Computed values

Crystal, Case, Theory, Remark, log10(k/s⁻¹) from the adsorbed state at 300 °C, log10(k/s⁻¹) from the adsorbed state at 400 °C
α-cristobalite SiO₂(101) surface with 4.9 single silanol groups/nm², "reaction OH* + phenol → OPh* + H2O (surface group's replacement), 1.63 nm² cell", transition-state theory on rev-vdW-DF2//r2SCAN+rVV10, not checked against measurements, 0.5, 2.2